DFT results

Calculations on ZnNbF₆ (space group P312, No. 149) with SevenNet-l3i5 (machine-learned potential) yield a shear modulus (Hill average) of 17.00 GPa, a Young's modulus (Hill average) of 44.29 GPa, an elastic constant C11 of 46.20 GPa, an elastic constant C12 of 26.37 GPa, an elastic constant C13 of 31.56 GPa and an elastic constant C33 of 79.35 GPa.
With Stillinger-Weber (force field), we obtain for Cd₃Zn₂Te₅ (space group I4̄m2, No. 119) a shear modulus (Hill average) of 19.85 GPa, a Young's modulus (Hill average) of 52.14 GPa, an elastic constant C11 of 80.04 GPa, an elastic constant C12 of 27.42 GPa, an elastic constant C13 of 34.80 GPa and an elastic constant C33 of 65.93 GPa.